Simulation summary

## Pb3SeTe2 [P-3m1], at 3 GPa
optB88-vdW results
computed smallest direct gap: 0.584 eV

## ordered Ge0.5Si0.5ZrO4 [Cmm2]
HSEsol results
computed smallest direct gap: 4.068 eV

## defect chalcopyrite HgGa2Se4 [I-4], +0.75% uniaxial strain along [001]
HSE06@PBE results
computed smallest direct gap: 1.793 eV
measured: unstrained HgGa2Se4 (thiogallate, I-4): smallest direct gap = 1.95 eV (300 K, optical)

## SnPtS2Se2 [P3m1]
HSE06@PBE results
computed smallest direct gap: 1.799 eV

## ordered Ga2Se1.5Te1.5 [C2], on the lattice of Sb4Se3Te3
GGA-PBEsol results
computed smallest direct gap: 0.334 eV

## HfPtS4 [P2/m]
WC results
computed smallest direct gap: 0.842 eV

## Li2Sr2CTe [Pmn21], -0.8% uniaxial strain along [100]
GGA-PBEsol results
computed smallest direct gap: 0.533 eV

## ordered W0.25Mo0.75Se0.25Te1.75 [P3m1], -0.75% biaxial strain in the (0001) plane
PBE0@PBE results
computed smallest direct gap: 2.022 eV